Crystal, Symmetry, Case, Method, Calculated bandgap [eV]
tetragonal Sb4V5, I4/m, "(110) surface, 6.9-Å-thick slab", PBEsol+DMFT, 0.00
CCaNNi, -, "(100) thin film, thickness t ≈ 9 Å (ordered-cell indices), Sr substitution at the outermost Ca sites", r2SCAN meta-GGA, 0.00
tetragonal AgCaPdSi2, I-4m2, "(100) surface, 8.4-Å-thick slab", HSEsol, 0.00
Heusler AlPd2Sc, Fm-3m, "(110) surface, 11.1-Å-thick slab", HSE06 hybrid DFT, 0.00
K4NaLiB2P4, Cm, -, HSE06 hybrid DFT, 2.52
Rh3Ti2, -, "(001) thin film, thickness of about 8 Å, with substitution of the outermost Rh by Ni", HISS, 0.00
rhombohedral AlSbTeZn, R3m, -, TM, 1.37
GeC, P-6m2, -, HISS, 1.62
rhombohedral ordered In0.6Al0.4Sb, R3m, "(11-20) surface, 9.0-Å-thick slab", TPSS, 0.87
tetragonal ordered Ta0.5Nb0.5C, I41/amd, -, HSE06 hybrid DFT, 0.00
tetragonal Cl6PoRb2, I4/m, -, HSEsol, 4.27
InPtZn, -, "(110) thin film, thickness of about 11 Å, with substitution of the outermost In by Al", HISS, 0.00
scandium aluminate (ScAlO3), -, "(010) thin film, thickness t ≈ 8 Å (ordered-cell indices), In substitution at the outermost Sc sites", HSE06 hybrid DFT, 3.00
rhombohedral Ag4Al3, R3m, "(11-20) surface, 5.8-Å-thick slab", HSE06 hybrid DFT, 0.00
MnAg3Se4, I-42m, "(100) surface, 11.7 Å film", DFT (PBEsol), 0.00
Hf10Ga6N, P-31m, -, HSE06 hybrid DFT, 0.00
monoclinic ordered HfTe0.5Se3.5, Pm, -, DFT-LDA, 0.00
tetragonal PtTi4Zn, P4/mmm, -, HSE06 hybrid DFT, 0.00
tetragonal RuV8, I4/mmm, "(110) surface, 6.3-Å-thick slab", DFT (PBEsol), 0.00
tetragonal IrRu2Si3, P4/mmm, "(110) surface, 4.2-Å-thick slab", r2SCAN meta-GGA, 0.00
Y2Ni2O5, P42/m, -, HSE06 hybrid DFT, 3.41
tetragonal AgAl3Ni2, P4/mmm, "(110) surface, 8.1-Å-thick slab", DFT-LDA, 0.00
TiAlN, I-4m2, -, HSE06 hybrid DFT, 0.00
rhombohedral Ba2GaPt, R3m, "(11-20) surface, 9.0-Å-thick slab", HSE06 hybrid DFT, 0.00